ilmenite NaSbO3 [R-3] was studied in r2SCANh, where its static dielectric constant equals 7.
HP-Bi2O3 [P31c] was studied in HSE, where its calculated least direct gap equals 2.73 eV, its density equals 9.48 g/cm³ and its energy above competing phases equals 51 meV/atom. Experimentally, Bi2O3 (α (bismite), P21/c) has a density of 9.371 g/cm³ (298 K, X-ray density). Experimentally, Bi2O3 (β, tetragonal, P-421c) has a band gap of 2.58 eV.
Within r²SCAN, Lu5GeS5 [C2/m, no. 12] is found to have a density of 7.50 g/cm³, an energy above competing phases of -16 meV/atom, a cohesive energy of 5.69 eV/atom and a states at Fermi level of 0.17 per eV per atom.
Cu2MgIn2S5 [C2221, no. 20] was studied in r²SCAN, where its calculated band gap equals 0.8 eV.
Zn3TeSe2 [Cc, no. 9] was studied in an optimally tuned hybrid (PBE-based, with a spin-orbit correction), where its calculated excess of the least direct gap over the band gap, by the optimally tuned hybrid equals 0.00 eV.
SrMg4Pd (101) [Pmma, no. 51] was studied in r²SCAN, where its surface energy equals 0.7 J/m².
Within Boltzmann equation in the hybrid HSE06, VOF [Pmn21, no. 31] (remark: without scattering by spins) is found to have a ratio of the lattice thermal conductivity in HSE06 at 300 K in the best direction to that in the worst of 1.62, a lattice thermal conductivity in HSE06 at 300 K in the worst direction of 8.96 W/(m K) and a mean lattice thermal conductivity at 300 K by the Boltzmann equation in HSE06 of 11.14 W/(m K).
Within optB86b-vdW, Y2ZnTe [R-3m] is found to have a density of 5.74 g/cm³, an energy above competing phases of 79 meV/atom and a states at Fermi level of 0.71 per eV per atom.